- Zr4CN (I-4m2): N12 computed band gap 0.00 eV
- ZnLiNaTe$_{2}$ (No. 156): ωB97X computed band gap 5.90 eV